Simulation summary

| Compound | Case | Method | Remark | O 1s BE shift (initial state only) vs. mean O BE of the defect-free film [eV] | O 1s binding energy shift in the initial-state approximation, relative to the same atom without the defect [eV] |
|---|---|---|---|---|---|
| amorphous Ga-Zn oxide (Ga:Zn = 1:1) | O atom (bonded to 3 Ga; 2.94 Å from the defect) at an O vacancy (charge 0; the missing O was bonded to 2 Ga and 1 Zn; nearest metals Ga at 1.4 Å, Zn at 1.8 Å, Ga at 2.1 Å, Ga at 3.3 Å and Zn at 3.3 Å) | DFT-r2SCAN | not checked against measurements; a learned potential made the glass; with the core hole its sign may differ | 0.51 | -0.35 |